Q: What does r2SCAN+rVV10//rev-vdW-DF2 give for the reaction NH3* → NH2* + H* on Ru(10-15) precovered with 1.2 chd per nm² (1.69 nm² cell, chd: 1,3-cyclohexadiene) (remark: the same calculation in rev-vdW-DF2 missed its lab check on clean surfaces' barriers)?
A: The transition-state energy relative to the adsorbed reactant is 0.92 eV and the Ea,rev (from separately adsorbed products) is 1.69 eV.

Task: estimate the r2SCAN+rVV10//rev-vdW-DF2 result for the reaction Rh(EtCp)(cod)* → Rh(cyclo[CH2CH2CHCHCH2CHCHCH])(EtCp)* + H* on Rh(211) precovered with 1.1 (EtCp) per nm² (1.78 nm² cell, cod: 1,5-cyclooctadiene) (remark: the same calculation in rev-vdW-DF2 missed its lab check on clean surfaces' barriers; an adsorbate's ring lies on the surface, and has nearly left its metal; the slab's lower magnetic state isn't used).
Answer: transition-state energy relative to the adsorbed reactant 0.68 eV